{"formula": "hexagonal Mn3Ge (0001) surface", "sg": "P6_3/mmc", "case": "8.2 Å film", "xc": "MACE-MPA-0 (machine-learned potential)", "surface energy [J/m²]": 1.62}